{"compound": "MoPd2Ag", "space_group": "P4/mmm", "method": "r²SCAN", "interband ε2 (3 eV)": 17, "interband ε2 (5 eV)": 6.5}
{"compound": "Al3La2Rh2", "space_group": "C2/m, No. 12", "method": "r²SCAN", "interband ε2 (3 eV)": 13, "interband ε2 (5 eV)": 6.9}
{"compound": "Ca2Ag4Zn3Al", "space_group": "P-4m2", "method": "r²SCAN", "interband ε2 (0.5 eV)": 108, "interband ε2 (0.75 eV)": 55, "interband ε2 (1 eV)": 34, "interband ε2 (1.25 eV)": 27, "interband ε2 (1.5 eV)": 17, "interband ε2 (2 eV)": 7.5}
{"compound": "GaHfPdRu", "space_group": "I-4m2, No. 119", "method": "r²SCAN", "interband ε2 (0.5 eV)": 25, "interband ε2 (0.75 eV)": 17, "interband ε2 (1 eV)": 15, "interband ε2 (1.25 eV)": 18, "interband ε2 (1.5 eV)": 19, "interband ε2 (2 eV)": 18}
{"compound": "AlIr2LaSc", "space_group": "I-4m2, No. 119", "method": "r²SCAN", "interband ε2 (3 eV)": 16, "interband ε2 (5 eV)": 7.6}
{"compound": "Ni9Ti2Y", "space_group": "P4/mmm, No. 123", "method": "r²SCAN", "interband ε2 (3 eV)": 23, "interband ε2 (5 eV)": 7.1}
{"compound": "Ca4Rh", "space_group": "Pm-3m, No. 221", "method": "r²SCAN", "interband ε2 (0.5 eV)": 36, "interband ε2 (0.75 eV)": 30, "interband ε2 (1 eV)": 30, "interband ε2 (1.25 eV)": 19, "interband ε2 (1.5 eV)": 11, "interband ε2 (2 eV)": 9.7}
{"compound": "InPtSi", "space_group": "P4/nmm, No. 129", "method": "r²SCAN", "interband ε2 (0.5 eV)": 51, "interband ε2 (0.75 eV)": 30, "interband ε2 (1 eV)": 24, "interband ε2 (1.25 eV)": 18, "interband ε2 (1.5 eV)": 11, "interband ε2 (2 eV)": 8.9}
{"compound": "BiLa6Si2Te3", "space_group": "C2/m, No. 12", "method": "r2SCAN+rVV10", "interband ε2 (0.5 eV)": 0.34, "interband ε2 (0.75 eV)": 0.99, "interband ε2 (1 eV)": 5.5, "interband ε2 (1.25 eV)": 8.9, "interband ε2 (1.5 eV)": 9.3, "interband ε2 (2 eV)": 7.1}
{"compound": "Hf2IrZn", "space_group": "P4/mmm, No. 123", "method": "r²SCAN", "interband ε2 (3 eV)": 12, "interband ε2 (5 eV)": 13}
{"compound": "GaSbSn2", "space_group": "I-42d, No. 122", "method": "r2SCAN+rVV10", "interband ε2 (3 eV)": 19, "interband ε2 (5 eV)": 7.5}
{"compound": "ScHf2Cu4Si4", "space_group": "Immm", "method": "r²SCAN", "interband ε2 (0.5 eV)": 48, "interband ε2 (0.75 eV)": 23, "interband ε2 (1 eV)": 18, "interband ε2 (1.25 eV)": 17, "interband ε2 (1.5 eV)": 20, "interband ε2 (2 eV)": 22}
{"compound": "LaPtSb", "space_group": "P6_3/mmc, No. 194", "method": "r2SCAN+rVV10", "interband ε2 (0.5 eV)": 18, "interband ε2 (0.75 eV)": 8.4, "interband ε2 (1 eV)": 14, "interband ε2 (1.25 eV)": 21, "interband ε2 (1.5 eV)": 21, "interband ε2 (2 eV)": 16}
{"compound": "Ga2LaPt2Y", "space_group": "P-3m1, No. 164", "method": "r²SCAN", "interband ε2 (3 eV)": 11, "interband ε2 (5 eV)": 7.5}
{"compound": "B5MgRh6", "space_group": "C2/m, No. 12", "method": "r²SCAN", "interband ε2 (0.5 eV)": 23, "interband ε2 (0.75 eV)": 26, "interband ε2 (1 eV)": 25, "interband ε2 (1.25 eV)": 24, "interband ε2 (1.5 eV)": 23, "interband ε2 (2 eV)": 18}
{"compound": "NbAu8", "space_group": "I4/mmm", "method": "r²SCAN", "interband ε2 (3 eV)": 10, "interband ε2 (5 eV)": 6.2}